Calculated properties

GaAl2In2Y3N8 (space group Cm, #8), +1.2% uniaxial strain parallel to [100]; DFT (PBEsol); average electron effective mass 0.53 m_e
AlGa2PAs2 (space group Imm2, #44); mBJ; average electron effective mass 0.13 m_e
ordered In0.25Al0.75As (space group R3m, #160), ε_biax = +1.6% in the (0001) plane, all other strains zero; DFT (PBE); average electron effective mass 0.06 m_e
ordered Hf0.2Zr0.8O2 (space group I4/m, #87); DFT (PBEsol); average electron effective mass 0.79 m_e
InS (indium monosulfide), sheet, uniaxial Δa/a0 = +1.2%, with a the shortest lattice vector; PBE+D3(BJ)+SOC; average electron effective mass 0.25 m_e
W3MoS8 (space group Imm2), +2% biaxial strain in the (010) plane, other dimensions held; DFT (r2SCAN); average electron effective mass 0.53 m_e
TiO2 (space group P3121), -1% uniaxial strain along [0001]; GFN1-xTB (tight binding); average electron effective mass 1.98 m_e; vs experimental value: unstrained TiO2 (anatase, I41/amd): electron mass = 1 m_e (approximate)
Cd5PbS2Se4 (space group Cm, #8), +0.75% uniaxial strain parallel to [010]; DFT (PBEsol); average electron effective mass 0.20 m_e
ordered Sn0.5Ge0.5S0.25Se0.75 (space group Pm, #6), (001) biaxial strain, ε = +3%; r2SCAN+rVV10 (remark: doubtful); average electron effective mass 0.39 m_e
Ge3Si3N8 (space group R3), +2% biaxial strain in the (10-10) plane; DFT (PBE); average electron effective mass 0.33 m_e
ReO3-type tungsten trioxide, -4.5% uniaxial strain parallel to [001]; DFT (PBEsol) (remark: doubtful); average electron effective mass 0.23 m_e; vs experimental value: unstrained WO3 (P21/c): electron mass = 0.9 m_e (298 K, approximate value)
HgNa2O2 (space group I4/mmm, #139), ε_biax = +2.4% in the (001) plane, all other strains zero; GLLB-SC; average electron effective mass 0.77 m_e
AlScGa2O6 (space group P1, #1), (100) biaxial strain, ε = +1.5%; DFT (LDA); average electron effective mass 0.34 m_e
Ag3AsS3 (space group C2/c), -3% uniaxial strain along [001]; PBE+D3; average electron effective mass 1.06 m_e
Sn2YKO6 (space group Amm2, #38), at p = 2.5 GPa; DFT (r2SCAN); average electron effective mass 0.26 m_e
NbLaSr2O6 (space group Amm2, #38); DFT (LDA); average electron effective mass 0.51 m_e